| Compound | Symmetry | System | Theory | Remark | Result |
|---|---|---|---|---|---|
| Al5PBi2Sb2 | I-4m2 | - | DFT-r2SCAN | - | average electron effective mass 0.10 mₑ |
| TaMoRu₂Ni₂Si₆ | Cm | - | PET-OMAD-S (machine-learned potential) | - | average volume per atom 14.6 Å^3/atom |
| pre-perovskite PbTiO3 | I4/m | at 10 GPa | DFT-PBEsol | - | hole eff. mass (directional harmonic avg.) 0.945 mₑ |
| W₂N₃Br₃ | Pm | - | SCAN | - | calculated energy gap 0.00 eV |
| Ru2CuAl3 | P4/mmm | - | DFT-PBEsol | - | electronic DOS in a window of about ±0.2 eV centered on the Fermi energy 0.354 states/eV per atom; Voigt–Reuss–Hill shear modulus 107.1 GPa; Young's modulus (Voigt–Reuss–Hill average) 268.7 GPa; single-crystal elastic constant C11 312.3 GPa; single-crystal elastic constant C12 121.2 GPa; single-crystal elastic constant C13 115.0 GPa |
| CdHgSSe | Ima2 | - | PET-OMat-S (machine-learned potential) | - | formation energy per atom -0.39 eV/atom |
| MgSiAsP | Cc | P1 configuration, 67% heteroatomic pairs | DFT-r2SCAN | - | energy relative to the ordered I212121 structure -2.718 meV/atom |
| In₄Al₂Sb₃As₃ | P4̄m2 | - | DFT-PBEsol | doubtful | extinction coefficient k at 589 nm 1.310 |
| Zr₄FeIr₃ | I4/mmm | - | optB88-vdW | - | electronic DOS in a window of about ±0.2 eV centered on the Fermi energy 0.741 states/eV per atom; spin polarization P close to the Fermi level 17.52 %; largest local magnetic moment (spin contribution) 1.629 Bohr magnetons |
| Pd2Pb | P63/mmc | - | PET-MAD-S 1.6 (machine-learned potential) | - | single-crystal elastic constant C44 13.14 GPa; ν (Hill average) 0.421; v_L (polycrystal) 3.268 km s⁻¹; polycrystalline transverse sound velocity 1.206 km s⁻¹; Debye temperature from elastic wave velocities 155.3 K |
| MgV₂O₂F₈ | C2/m | +2% equibiaxial strain in (001) | rev-vdW-DF2 | - | E_strained − E_unstrained 1.970 meV/atom; mean in-plane normal stress in the tension-positive convention 1.431 GPa |
| HfGeO₄ (hafnium germanate) | I4̄m2 | - | M08-HX | - | calculated direct gap E_g,dir 8.931 eV |